r2SCAN+rVV10 run on KH2SCl in Pmma, orthorhombic finished: electron effective mass parallel to the layers = 0.50 m_0, conduction-band density-of-states effective mass = 0.48 m_0, CB effective density of states at 300 K = 8.4e+18 cm⁻³, energy distance from the lowest conduction band to the next = 1.08 eV, effective mass of a hole (m*h) = 2.5 m_0, in-plane effective mass of holes = 1.9 m_0
r2SCAN+rVV10 run on KF·4H2O in P2_1/c, monoclinic finished: electron effective mass parallel to the layers = 0.57 m_0, conduction-band density-of-states effective mass = 0.57 m_0, CB effective density of states at 300 K = 1.1e+19 cm⁻³, energy distance from the lowest conduction band to the next = 0.69 eV, valence-band density-of-states effective mass = 27 m_0, effective density of states in the valence band at 300 K = 3.5e+21 cm⁻³
r2SCAN+U+rVV10 run on NH4FePO4·H2O in Pc, monoclinic finished: electron effective mass parallel to the layers = 0.80 m_0, conduction-band density-of-states effective mass = 0.65 m_0, CB effective density of states at 300 K = 1.3e+19 cm⁻³, separation between the lowest conduction band and the next one of the same spin = 0.12 eV, valence-band density-of-states effective mass = 41 m_0, effective density of states in the valence band at 300 K = 6.6e+21 cm⁻³
r2SCAN+rVV10 run on NaPaI4 in C2/m, monoclinic finished: electron effective mass parallel to the layers = 2.0 m_0, conduction-band density-of-states effective mass = 3.0 m_0, CB effective density of states at 300 K = 1.3e+20 cm⁻³, separation between the lowest conduction band and the next one of the same spin = 0.00 eV, separation between the spin-up and spin-down conduction band minima = 0.22 eV, effective mass of a hole (m*h) = 5.1 m_0
r2SCAN+rVV10 run on AuScTe2 in P2_1/c, monoclinic finished: electron effective mass parallel to the layers = 0.71 m_0, conduction-band density-of-states effective mass = 1.8 m_0, CB effective density of states at 300 K = 5.9e+19 cm⁻³, energy distance from the lowest conduction band to the next = 0.16 eV, effective mass of a hole (m*h) = 0.63 m_0, in-plane effective mass of holes = 0.50 m_0
r2SCAN+rVV10 run on ZnMoO4 in C2/c, monoclinic finished: electron effective mass parallel to the layers = 3.4 m_0, conduction-band density-of-states effective mass = 4.2 m_0, CB effective density of states at 300 K = 2.1e+20 cm⁻³, energy distance from the lowest conduction band to the next = 0.37 eV, effective mass of a hole (m*h) = 1.7 m_0, in-plane effective mass of holes = 1.3 m_0
r2SCAN+U+rVV10 run on MoAs2O7 in P2_1/c, monoclinic finished: electron effective mass parallel to the layers = 1.9 m_0, conduction-band density-of-states effective mass = 4.7 m_0, CB effective density of states at 300 K = 2.6e+20 cm⁻³, energy distance from the lowest conduction band to the next = 0.00 eV, effective mass of a hole (m*h) = 3.5 m_0, in-plane effective mass of holes = 2.4 m_0
r2SCAN+rVV10 run on C4H14Cl4HgN2 in P2_1/c, monoclinic finished: electron effective mass parallel to the layers = 0.87 m_0, conduction-band density-of-states effective mass = 1.1 m_0, CB effective density of states at 300 K = 2.9e+19 cm⁻³, energy distance from the lowest conduction band to the next = 1.64 eV, effective mass of a hole (m*h) = 1.8 m_0, in-plane effective mass of holes = 1.4 m_0
r2SCAN+rVV10 run on C3H10I3NO3Pb in C2, monoclinic finished: electron effective mass parallel to the layers = 0.19 m_0, conduction-band density-of-states effective mass = 1.6 m_0, CB effective density of states at 300 K = 5.2e+19 cm⁻³, energy distance from the lowest conduction band to the next = 0.06 eV, effective mass of a hole (m*h) = 0.89 m_0, in-plane effective mass of holes = 0.59 m_0
r2SCAN+rVV10 run on C14H12InN5O8 in Aea2 finished: electron effective mass parallel to the layers = 23 m_0, conduction-band density-of-states effective mass = 15 m_0, CB effective density of states at 300 K = 1.5e+21 cm⁻³, energy distance from the lowest conduction band to the next = 0.00 eV, effective mass of a hole (m*h) = 7.6 m_0, in-plane effective mass of holes = 5.7 m_0
r2SCAN+rVV10 run on CuTcCl6 in C2/m, monoclinic finished: electron effective mass parallel to the layers = 2.2 m_0, conduction-band density-of-states effective mass = 6.4 m_0, CB effective density of states at 300 K = 4.1e+20 cm⁻³, separation between the lowest conduction band and the next one of the same spin = 0.94 eV, effective mass of a hole (m*h) = 1.5 m_0, in-plane effective mass of holes = 1.0 m_0
r2SCAN+rVV10 run on C2H2AgN7O4 in P2_12_12_1, orthorhombic finished: electron effective mass parallel to the layers = 7.9 m_0, conduction-band density-of-states effective mass = 6.4 m_0, CB effective density of states at 300 K = 4.1e+20 cm⁻³, energy distance from the lowest conduction band to the next = 0.00 eV, effective mass of a hole (m*h) = 6.7 m_0, in-plane effective mass of holes = 4.5 m_0
r2SCAN+rVV10 run on CuP2Se in Pbca, orthorhombic finished: electron effective mass parallel to the layers = 0.61 m_0, conduction-band density-of-states effective mass = 1.7 m_0, CB effective density of states at 300 K = 5.4e+19 cm⁻³, energy distance from the lowest conduction band to the next = 0.00 eV, effective mass of a hole (m*h) = 0.80 m_0, in-plane effective mass of holes = 1.2 m_0
r2SCAN+rVV10 run on MgSbS2Cl in C2/m, monoclinic finished: electron effective mass parallel to the layers = 0.33 m_0, conduction-band density-of-states effective mass = 0.90 m_0, CB effective density of states at 300 K = 2.2e+19 cm⁻³, energy distance from the lowest conduction band to the next = 0.46 eV, effective mass of a hole (m*h) = 2.0 m_0, in-plane effective mass of holes = 1.6 m_0
r2SCAN+rVV10 run on InGaS3 in Cmc2_1, orthorhombic finished: electron effective mass parallel to the layers = 0.25 m_0, conduction-band density-of-states effective mass = 0.25 m_0, CB effective density of states at 300 K = 3.1e+18 cm⁻³, energy distance from the lowest conduction band to the next = 0.52 eV, effective mass of a hole (m*h) = 1.0 m_0, in-plane effective mass of holes = 1.6 m_0
r2SCAN+rVV10 run on LiTl3S2 in C2/m, monoclinic finished: electron effective mass parallel to the layers = 0.51 m_0, conduction-band density-of-states effective mass = 1.4 m_0, CB effective density of states at 300 K = 4e+19 cm⁻³, energy distance from the lowest conduction band to the next = 0.70 eV, effective mass of a hole (m*h) = 1.2 m_0, in-plane effective mass of holes = 1.9 m_0